Computed values

TaNb<sub>2</sub>Cr<sub>2</sub>Mo (space group Cmmm, orthorhombic), -1.2% biaxial strain in the (010) plane | PBEsol | density of states within about 0.2 eV of the Fermi level 0.758 states/eV per atom | energy relative to the unstrained cell 4.903 meV/atom | mean in-plane stress, positive in tension -4.330 GPa
TiIrRhPt (space group Pmmm, orthorhombic), +1.5% uniaxial strain along [100] | LDA | density of states within about 0.2 eV of the Fermi level 0.525 states/eV per atom | mean Fermi velocity 5.090 10⁵ m/s